With r2SCAN+rVV10, we obtain for C6H10N8O5 in P-1 an electron effective mass at 13° from the a axis of 4.8 m₀, an electron effective mass at 14° from the normal to the ac plane of 9.1 m₀ and an electron effective mass m_e* at 3° from the (001) normal of 45 m₀.
Calculations on RhMo2Nb3 in P4/mmm with DFT (r2SCAN) yield an Im ε_inter at ħω = 3 eV of 19 and an Im ε_inter at ħω = 5 eV of 17.
Calculations on AlCr8Zr3 in P1 with DFT (r2SCAN) yield an electric field gradient (EFG) V_zz at aluminum nuclei of -0.91 ×10²¹ V/m², a η_Q(Al) of 0.35, a magnitude of e²qQ/h at the Al site of 3.21 MHz and a position of the highest-frequency peak in the aluminum NQR spectrum of 0.942 MHz.
Calculations on KRb5F7 in Cmcm with DFT (r2SCAN) yield a mean Bader atomic volume of rubidium of 26.7 Å^3, a mean Bader atomic volume of potassium of 20.6 Å^3 and a mean Bader atomic volume of fluorine of 18.4 Å^3.
With DFT (r2SCAN), we obtain for Y3BO6 in Cmc21 a mean Bader atomic volume of yttrium of 12.4 Å^3, a mean Bader atomic volume of boron of 1.3 Å^3 and a mean Bader atomic volume of oxygen of 13.9 Å^3.
With DFT (r2SCAN), we obtain for Ga3PdRu2 in P4/mmm a partial DOS of Ru 4d states at E_F per eV and Ru atom of 0.67, a partial DOS of Pd 4d states at E_F per eV and Pd atom of 0.17, a partial DOS of Ga 4s states at E_F per eV and Ga atom of 0.040 and a partial DOS of Ga 4p states at E_F per eV and Ga atom of 0.12.
With DFT (r2SCAN), we obtain for Bi3Pd5Ca2 in Cmc21 a volume per atom of 22 A^3/atom.
With DFT (r2SCAN), we obtain for NiTeSe3 in C2/m a reflectivity at 450 nm of 52 %, a reflectivity at 550 nm of 54 %, a reflectivity at 633 nm of 56 % and a reflectivity at 650 nm of 57 %.
Calculations on PdPm2RaO5 in P4/mbm with DFT (r2SCAN) yield an electron effective mass of 3.40 m₀.
With r2SCAN+U, we obtain for Mn2ZrSnO6 in R3 a volume per atom of 12 A^3/atom.
With DFT (r2SCAN), we obtain for NbTaSi in Fmmm a smallest silicon–silicon separation d_min of 2.54 Å, a Nb–Si nearest-neighbor distance of 2.64 Å and a Ta–Si nearest-neighbor distance of 2.64 Å.
Calculations on PdRb2F5 in P4/mmm with r2SCAN shifted to the HSE06 gap yield a n(E ⊥ c) at 589 nm of 1.56 and a real part of the refractive index for E ∥ c at 589 nm of 2.71.
With DFT (r2SCAN), we obtain for Sr2Ni3ZnAs4 in P-4m2 an average Bader charge of Sr of 1.38 e, an average Bader charge of Ni of -0.10 e, an average Bader charge of Zn of 0.43 e and an average Bader charge of As of -0.72 e.
Calculations on Ag2Pd5W in I4/mmm with DFT (r2SCAN) yield a smallest palladium–palladium separation d_min of 2.70 Å, a W–Pd nearest-neighbor distance of 2.70 Å and a smallest silver–silver separation d_min of 2.81 Å.
Calculations on HoDyRb2Te4 in P2/m with r2SCAN+rVV10 shifted to the HSE06 gap (remark: 4f levels left out) yield a computed absorption onset energy minus bandgap of 0.94 eV, a direct absorption edge (α = 10 μm⁻¹) of 2.94 eV, an optical absorption coefficient for vertical transitions at a wavelength of 589 nm of 0.00 per μm and an ideal solar cell efficiency η (thickness L = 0.5 μm, direct absorption) of 3.9 %.
With DFT (r2SCAN), we obtain for Pd5RhSc6 in Cmmm a Drude plasma energy ħΩ_p of 5.90 eV, a r.m.s. Fermi speed of 6.44 ×10⁵ m/s, a product of electrical resistivity ρ and carrier mean free path λ of 9.36 ×10⁻¹⁶ Ω m², a min. plasma freq. of 5.76 eV, a maximum plasma energy ħω_p of 6.01 eV and a product of resistivity and electron mean free path along the most favourable axis of 8.98 ×10⁻¹⁶ Ω m².
With hybrid DFT (HSE06), we obtain for MnY3Na3S8 in R-3m a computed E_g of 1.3 eV.
With DFT (r2SCAN), we obtain for Pd3V2 in I4/mmm a reflectivity at 450 nm of 58 %, a reflectivity at 550 nm of 59 %, a reflectivity at 633 nm of 60 % and a reflectivity at 650 nm of 60 %.
With DFT (r2SCAN), we obtain for cubic WCaBa2O6 a bulk modulus B of 125 GPa.
With DFT (r2SCAN), we obtain for Au6SrGe2 in P4/mmm an Im ε_inter at ħω = 3 eV of 12 and an Im ε_inter at ħω = 5 eV of 5.0.
Calculations on FeVSe2 in P21/c with r2SCAN+rVV10 yield a volume per atom of 20 A^3/atom.
Calculations on NpPtCsS3 in Cmcm with r2SCAN+rVV10 yield a ΔH_f of -1.4 eV/atom.
Calculations on SnRh2LaP in P4/nmm with DFT (r2SCAN) yield a ρ × λ (worst axis) of 23.6 ×10⁻¹⁶ Ω m².
With r2SCAN+rVV10, we obtain for YNa2RbCl6 in R3 an energy offset between the first and second valence bands of 0.00 eV.
Calculations on Sr2Ti2O5 in P4/mmm with r2SCAN+U yield a volume scaling exponent of the magnetic moment of 3.80 and a modulus of hydrostatic compression of 130 GPa.
Calculations on K2ZnSbS4H in P-1 with DFT (r2SCAN) yield a Pugh's ratio B/G of 1.76, a longitudinal sound velocity v_L of 3.63 km/s, a shear-wave speed c_s of 2.06 km/s, an average speed of sound of 2.29 km/s, a θ_D of 234 K and a minimum phonon thermal conductivity of 0.51 W m⁻¹ K⁻¹.
With DFT (r2SCAN), we obtain for Zn3LaGe in Cmcm a G of 48.8 GPa, a tensile modulus of 122 GPa, a Poisson's ratio of 0.25, a crystallographic density D_x of 7.05 g/cm^3, a modulus of hydrostatic compression of 82.3 GPa and a universal elastic anisotropy index of 0.71.
With DFT (r2SCAN), we obtain for CaAg2NpS4 in I-4m2 a density-of-states mass of conduction electrons of 3.1 m₀, an electron effective density of states (Nc) at room temperature of 1.4e+20 cm^-3, an energy difference from the first conduction band to the next with the same spin of 0.03 eV, a ΔE from CBM to opposite-spin CBM of 0.89 eV, a hole eff. mass of 0.72 m₀ and a hole DOS effective mass of 1.7 m₀.
With DFT (r2SCAN), we obtain for Y2Pt3Zn in Fmmm a density of electronic states at ε_F of 0.62 per eV per atom.
With DFT (r2SCAN), we obtain for NiBaSi3 in I4mm an Im ε_inter at ħω = 3 eV of 18 and an Im ε_inter at ħω = 5 eV of 10.
Calculations on WNbCe2N6 in P21/c with DFT (r2SCAN) yield an Im ε_inter at ħω = 3 eV of 9.6 and an Im ε_inter at ħω = 5 eV of 8.3.
Calculations on AuMn2S4 in Fd-3m with DFT (r2SCAN) yield a η_Q(S) of 0.00, a magnitude of e²qQ/h at the S site of 5.73 MHz and a position of the highest-frequency peak in the sulfur NQR spectrum of 2.87 MHz.